MgGaAlO4 (P4122)
functional: HSE06 hybrid DFT
theoretical E_g: 5.60 eV

Ca2La4Ti5O18 (R-3m)
functional: r2SCAN meta-GGA
theoretical E_g: 2.80 eV

Ba6AgAu2N (barium silver gold nitride) (R3)
functional: HSE06 hybrid DFT
theoretical E_g: 0.00 eV

Ca-Pd-Au compound CaPd5Au2 (I4/mmm)
functional: HSE06 hybrid DFT
theoretical E_g: 0.00 eV